DFT results

LDA gives a sheet of KI (on the lattice of TlI) an EA of 1.87 eV. r²SCAN gives a two-dimensional structure of W2SSe3 (+1.6% uniaxial strain in its plane, at right angles to a shortest lattice vector) (remark: doubtful) an EA of 4.02 eV.